{"formula": "ZrO₂ (polar orthorhombic Pca2₁) doped with Lu on 6.25% of the cation sublattice and charge-balanced by vacancies on 1.56% of O sites", "case": "(001) layer strained biaxially by -2%, random alloy modelled by a single Zr₃₀Lu₂O₆₃ SQS, no domain walls, long axis as 1 and polarization direction as 3, fluorite taken as the nonpolar reference", "xc": "r2SCAN", "remark": "not checked against measurements; functionals disagree widely", "d33,f (clamped film, out-of-plane) [pm/V]": -1.44}